Simulation summary

compound, symmetry, method, remark, result
Sr2SnO8H8, P21/c, HSE, -, calculated least direct gap 5.77 eV; calculated band gap with spin-orbit coupling 5.77 eV; calculated least direct gap with spin-orbit coupling 5.77 eV
TiGd2O5, Pnma, r²SCAN, -, elastic constant (C11) 207 GPa; elastic constant (C12) 91.4 GPa; elastic constant (C13) 79.2 GPa; elastic constant (C22) 253 GPa; elastic constant (C23) 103 GPa; elastic constant (C33) 209 GPa
KAg2BiF8, P-1, r²SCAN, -, electron density of states mass 16 m_e; effective density of conduction states at 300 K 1.6e+21 per cm³; distance to the next conduction band of its spin 3.54 eV; hole mass 8.7 m_e; hole density of states mass 8.7 m_e; effective density of valence states at 300 K 6.5e+20 per cm³
TaFeRh6, P4/mmm, r²SCAN, -, log moment slope with log volume 0.58; hydrostatic bulk modulus 263 GPa
AlNi2Nd2, Immm, r²SCAN, -, interband ε2 (3 eV) 12; interband ε2 (5 eV) 6.8
IrMnZr2, P4/mmm, r²SCAN, -, unscreened plasma energy of free electrons 5.32 eV; least unscreened plasma energy over polarisations 5.20 eV; lowest plasmon 14.15 eV; plasmonic quality −ε1/ε2 at 633 nm 0.19; sunlight absorbed by an opaque piece 41 %; daylight through a 10 nm film 27 %
ScMgAg2, Fm-3m, r²SCAN, -, permittivity at 633 nm (ε1) -4.0; permittivity at 633 nm (ε2) 9.6
Yb4Ru7Sb6, Im-3m, r²SCAN, "metallic, and in good metals electrons carry most of the heat", bulk over shear modulus 1.65; longitudinal sound speed 4.75 km/s; transverse sound speed 2.75 km/s; mean sound speed 3.05 km/s; Debye temperature 340 K; minimum lattice thermal conductivity 0.80 W/(m K)